## SrCa2Ga2 (space group P4/mbm), (101) surface, 7.7 Å film
BLYP results
calculated band gap: 0.00 eV

## pilsenite (Bi4Te3) (space group R-3m), (11-20) surface, 6.7 Å film
PBEsol results
mean distance to the nearest neighbour: 3.017 Å
distance between the film's outermost nuclei: 4.498 Å
shortest distance between two atoms: 2.974 Å

## monoclinic Cd2Hg8S3SeTe6 (space group Pm)
PET-MAD-S 1.6 (machine-learned potential) results
bulk modulus: 41 GPa

## tetragonal hafnium zirconium oxide (HfZrO4) (space group I41/a), neutral Zr-on-Hf antisite, 24-atom supercell, elemental reference states
MACE-MPA-0 (machine-learned potential) results
defect formation energy: 0.60 eV

## (1 0 0) orthorhombic intermetallic RbNa2Bi surface (space group Pmmn), 10.9-Å-thick slab
vdW-DF results
electron affinity: 2.38 eV

## Sc4FeGa3 (space group P4/mmm), (110) surface, 11.3 Å film
LDA results
density of states within about 0.2 eV of the Fermi level: 0.841 states/eV per atom

## tetragonal intermetallic Mn2Ni2PdCu (space group I4/mmm)
r2SCAN results
energy of formation: -0.23 eV/atom

## Na4MgSi2Se6 (space group C2), neutral Se vacancy (site 1 of 3), 26-atom cell, from the pure elements
rSCAN results
remark: doubtful: it includes the strain energy of another functional's geometry
defect formation energy: 2.92 eV

## tetragonal intermetallic Ta2MoZn (space group P4/mmm)
HSEsol results
density of states within about 0.4 eV of the Fermi level: 0.327 states/eV per atom

## MnSbS2Cl (space group Pnma)
r2SCAN results
remark: not the ground state
largest spin moment on one atom: 4.494 μB

## tetragonal aluminum niobium oxide (AlNbO4) (space group I41md), (1 1 0)-oriented surface, 9.1-Å-thick slab
vdW-DF2 results
electron affinity: 5.51 eV

## monoclinic Ag2GeS3 (space group P21/c)
MACE-MPA-0 (machine-learned potential) results
remark: without LO-TO splitting
top optical phonon: 395 cm-1